r²SCAN predicts that Sc4GeN3 (space group P63/mmc) has a magnetic moment per atom of 0.00 μB/atom.

an optimally tuned hybrid with spin-orbit coupling predicts that AlHg₂AgSe₄ (space group I-42m, tetragonal) has a calculated electronic band gap of 1.16 eV.

AMSET without the carriers' screening of phonons (r2SCAN's bands fitted to HSE06's, with spin-orbit coupling) gives chalcopyrite zinc silicon phosphide an AMSET-calculated hole mobility μ_h at 600 K of 82 cm² V⁻¹ s⁻¹, an AMSET-calculated p-type power factor maximized over carrier concentration at 600 K of 48.8 μW/(cm K²), a thermoelectric power from AMSET for 10¹⁹ holes/cm³ at 600 K of 423 μV/K, a dimensionless figure of merit at 600 K, optimized over hole concentration, for an assumed phonon thermal conductivity of 1.17, an AMSET hole mobility along the second-best axis at 600 K of 79 cm² V⁻¹ s⁻¹ and a polar optical phonon scattering rate of holes in the pure crystal at 600 K of 36.1 per ps.

PBE0 predicts that Ga₄K₂O₇ (space group P-31m, trigonal) has a ΔH_f of -1.93 eV per atom.